DFT results

Rb2PuO4 (I4/mmm) by r2SCAN meta-GGA => largest local moment 1.90 μB, saturation magnetisation μ_0M_s 0.00 T
Rb7LiSi8 (Pa-3) by r2SCAN meta-GGA => average volume per atom 33.9 Å³ per atom
Sr2Cu3NbO6 (P6_3/mcm) by the study of doping limits (r2SCAN, against HSE06's band edges) => p-type Fermi level limit above Ev 0.14 eV, n-type Fermi-level limit below EC 1.18 eV
Mn3In2Cl8 (P6_3/mmc) by r2SCAN+rVV10 => largest local moment 4.42 μB, saturation magnetisation μ_0M_s 0.00 T, energy of the lowest non-ferromagnetic order relative to the ferromagnetic state -4 meV per magnetic atom
ZrPtSn (F-43m) by vdW-DF3-opt2 => magnetic moment per atom 0.00 Bohr magnetons per atom
PbZn11Te8Se4 (P1) by r2SCAN+rVV10 => theoretical density 5.77 g/cm3, E_compound − E_competing phases 60 meV per atom, E_coh 2.75 eV per atom
TmNi2Si2 (I4/mmm) by r2SCAN meta-GGA => shear elastic modulus 77 GPa, elastic modulus 197 GPa
PbAl4O7 (C2/c) by r2SCAN meta-GGA => shear elastic modulus 45 GPa, elastic modulus 119 GPa
AgMg23Cd7InO32 (Cm) by r2SCANh => magnetic moment per atom 0.00 Bohr magnetons per atom
SnWO4 (C2/c) by HSE06 hybrid DFT => E_f -1.78 eV per atom; vs experiment: SnWO4 (phase not stated): formation enthalpy = -1163 kJ/mol (298 K)
Na3LiO2 (Ibam) by DD-RSH-CAM => theoretical bandgap energy 6.22 eV
BaSrSiO4 (Pnma) by r2SCAN meta-GGA => elastic modulus 97 GPa